gas-phase dissociative ionization e⁻ + MgCp(SiMe3) → Mg(SiMe3) + Cp⁺ + 2 e⁻; r²SCAN-D4//ωB97X-D3(BJ) (remark: not checked against measurements); thermochemical threshold at 0 K: 11.67 eV
gas-phase dissociative electron attachment e⁻ + AlMe(NMe2)2 → AlMe(NMe2)⁻ + NMe2; CCSD(T)//ωB97X-D3(BJ) (remark: not checked against measurements); thermochemical threshold at 0 K: 2.91 eV
gas-phase dissociative ionization e⁻ + VCl3(NHtBu) → VCl2(NHtBu)⁺ + Cl + 2 e⁻; PBE0-D3(BJ)//ωB97X-D3(BJ) (remark: not checked against measurements); thermochemical threshold at 0 K: 11.19 eV
gas-phase dissociative electron attachment e⁻ + NbEtCl4 → NbEtCl3 + Cl⁻; CCSD(T)//ωB97X-D3(BJ) (remark: not checked against measurements; some of this molecule's thresholds have a large triples correction); thermochemical threshold at 0 K: -0.32 eV
gas-phase dissociative ionization e⁻ + SbH(tBu)2 → Sb(tBu)2⁺ + H + 2 e⁻; PBE0-D3(BJ)//ωB97X-D3(BJ) (remark: not checked against measurements); thermochemical threshold at 0 K: 9.66 eV
gas-phase dissociative ionization e⁻ + TiCl(NMe2) → TiCl + NMe2⁺ (rearranged) + 2 e⁻; ωB97M-V//ωB97X-D3(BJ) (remark: not checked against measurements); thermochemical threshold at 0 K: 9.25 eV
gas-phase dissociative ionization e⁻ + Sb(NMe2) → Sb + NMe2⁺ (rearranged) + 2 e⁻; CCSD(T)//ωB97X-D3(BJ) (remark: not checked against measurements; a ground state's spin is unsure); thermochemical threshold at 0 K: 7.53 eV
gas-phase ion-pair formation e⁻ + GaMe(NMe2)2 → GaMe(NMe2)⁻ + NMe2⁺ (rearranged) + e⁻; B2GP-PLYP-D3(BJ)//ωB97X-D3(BJ) (remark: not checked against measurements); thermochemical threshold at 0 K: 7.78 eV
gas-phase dissociative electron attachment e⁻ + TeH(NEt2) → TeH + NEt2⁻; CCSD(T)//ωB97X-D3(BJ) (remark: not checked against measurements); thermochemical threshold at 0 K: 0.94 eV
the gas-phase dissociative ionization e⁻ + PH(NEt2)2 → PH(NEt2)⁺ + NEt2 + 2 e⁻; PBE0-D3(BJ)//ωB97X-D3(BJ) (remark: not checked against measurements); thermochemical threshold at 0 K: 9.23 eV
gas-phase dissociative ionization e⁻ + ZnMePh → ZnMe⁺ + Ph + 2 e⁻; CCSD(T)//ωB97X-D3(BJ) (remark: not checked against measurements); thermochemical threshold at 0 K: 11.00 eV
gas-phase dissociative electron attachment e⁻ + SiMe3(OAc) → SiMe2(OAc)⁻ (rearranged) + CH3; CCSD(T)//ωB97X-D3(BJ) (remark: not checked against measurements); thermochemical threshold at 0 K: 2.63 eV
gas-phase dissociative electron attachment e⁻ + Se(NH2)(NHtBu) → Se(NHtBu) + NH2⁻; ωB97M-V//ωB97X-D3(BJ) (remark: not checked against measurements); thermochemical threshold at 0 K: 1.55 eV
electron-induced heterolytic cleavage TiF4(NH3) → TiF3(NH3)⁺ + F⁻ in the gas phase; CCSD(T)//ωB97X-D3(BJ) (remark: not checked against measurements); thermochemical threshold at 0 K: 9.36 eV
gas-phase dissociative electron attachment e⁻ + CoCp(CO)(thf) → Co(CO)(thf) + Cp⁻, thf: tetrahydrofuran; r²SCAN-D4//ωB97X-D3(BJ) (remark: not checked against measurements; a ground state's spin is unsure); thermochemical threshold at 0 K: 1.20 eV
the gas-phase dissociative electron attachment e⁻ + Sc(OH)(OEt)2 → Sc(OEt)2⁻ + OH; r²SCAN-D4//ωB97X-D3(BJ) (remark: not checked against measurements); thermochemical threshold at 0 K: 4.76 eV